DFT results

According to HSE, Rb2NaGdH6 (Fm-3m) (remark: the magnetic order is undecided) has a magnetic moment per atom of 0.00 μB/atom.
According to r2SCAN+rVV10, the (111) surface plane of K$_2$YBiTe$_4$ (P2/m, No. 10) has a specific surface energy of 0.34 J/m2.